Simulation summary

Within r²SCAN, the (100) surface of Ta8Zn [I4/mmm] is found to have a surface energy per unit area of 2.58 J/m2. Within r²SCAN, the (10-12) facet of hexagonal Fe3MnNb2 [P6_3/mmc, #194] is found to have a surface energy per unit area of 2.71 J/m2.